Calculated properties

crystal	system	theory	remark	log10 of the rate constant in s⁻¹ for passage from the adsorbed state through the TS at 25 °C	log10 of the rate constant in s⁻¹ for passage from the adsorbed state through the TS at 250 °C	log10 of the rate constant in s⁻¹ for passage from the adsorbed state through the TS at 600 °C
(101)-oriented α-cristobalite SiO2 with 4.9 single surface silanol groups per square nanometer	etch step (*O)3Si(CH3) + H2O(g) → (*O)2Si(CH3)(OH) + *OH (H2O breaking the Si-O back bond), 1.63 nm² cell	transition-state theory on HSE06-D3(BJ)//r²SCAN+rVV10 with a CCSD(T) cluster correction	r2SCAN+rVV10 missed its lab check on barriers	-26.1	-9.6	-0.9